{"formula": "Rb2HfI2Cl4", "sg": "I4/mmm", "xc": "r²SCAN shifted to the HSE06 gap + SOC", "refractive index at long wavelengths": 1.86, "electronic permittivity": 3.45, "refractive index at 589 nm": 1.91, "birefringence at long wavelengths": 0.091, "birefringence at 589 nm": 0.116, "Abbe number": 20}
{"formula": "PbMgRbCs", "sg": "P2_1/m", "xc": "r²SCAN shifted to the HSE06 gap + SOC", "refractive index at long wavelengths": 3.55, "electronic permittivity": 12.6, "refractive index at 589 nm": 2.69, "birefringence at long wavelengths": 0.706, "birefringence at 589 nm": 0.529, "onset of direct absorption at 1 per μm [eV]": 0.56}
{"formula": "PuSc3Li4S8", "sg": "R-3m", "xc": "r²SCAN shifted to the HSE06 gap", "refractive index at long wavelengths": 2.48, "electronic permittivity": 6.17, "refractive index at 589 nm": 2.82, "birefringence at long wavelengths": 0.249, "birefringence at 589 nm": 0.752, "onset of direct absorption at 1 per μm [eV]": 1.82}
{"formula": "Na2RhH5", "sg": "Pnma", "xc": "r²SCAN shifted to the HSE06 gap", "refractive index at long wavelengths": 2.02, "electronic permittivity": 4.07, "refractive index at 589 nm": 2.10, "birefringence at long wavelengths": 0.050, "birefringence at 589 nm": 0.067, "Abbe number": 18}